Simulation summary

Task: estimate the r2SCAN-D4//PBE0-D3(BJ) result for the gas-phase reaction AlH2I → AlI + H2 (remark: the same calculation in ωB97M-V missed its lab check on main-group barriers; the program warned about an electronic state).
Answer: enthalpy barrier at 298 K for one step 276.5 kJ mol⁻¹

Task: estimate the r2SCAN+rVV10 result for the reaction O-HfCl(OH)2* + H2O → O-Hf(OH)3* + HCl (co-reactant's ligand exchange; following O-H* + HfCl4 → O-HfCl3* + HCl and then O-HfCl3* + H2O → O-HfCl2(OH)* + HCl and then O-HfCl2(OH)* + H2O → O-HfCl(OH)2* + HCl; the grafted Hf is bonded to one O and one OH of the surface) on α-cristobalite SiO2(101) with 4.9 single Si-OH groups per nm² (cell cross-section 1.63 nm² parallel to the surface) (remark: this method missed its lab check on barriers; the saddle may be that of another motion).
Answer: Ea from the adsorbed state 0.89 eV, saddle-point energy relative to the separated reactants 0.07 eV, activation energy of the reverse reaction starting from the adsorbed products 0.09 eV and maximum uphill energy along the full pathway through desorption, from any state to any later one 1.21 eV

Task: estimate the r2SCAN+rVV10 result for the etch step *HfBr3 + HBr(g) → *HfBr3-Br + H (on 1 O) (HBr splitting its H-Br bond; once the site has reacted with 3 HBr) on clean a-HfO2 (simulation cell with a 1.19 nm² cross-section parallel to the surface) (remark: one patch of a glass that a learned potential made).
Answer: ΔZPE_ads (before reaction) 0.03 eV

Task: estimate the LAK + Landauer transport result for the Σ3 (111)[1-10] symmetric tilt grain boundary in bcc Ta (remark: the same calculation in r2SCAN missed its lab check; a lower structure may exist; may depend on the cell's size).
Answer: resistance-area product 1.09 fΩ m², electron reflection coefficient R (mean) 64.1 % and Landauer–Büttiker conductance per unit area 0.5866 ×10¹⁵ S/m²